First-principles data

TiAl [P4/mmm], L10 structure, in biaxial tension in (100), equal strains in the plane, free along its normal | DFT-r2SCAN (remark: not checked against measurements; run without spin, though a magnetic state lies lower at the highest stress) | ideal biaxial tensile strength σ<sub>id</sub> (first peak in true stress) 9.96 GPa | in-plane equibiaxial strain ΔL/L<sub>0</sub> at the stress peak 10 % | ideal biaxial strength normalised to the biaxial modulus (σ<sub>max</sub>/M) 0.052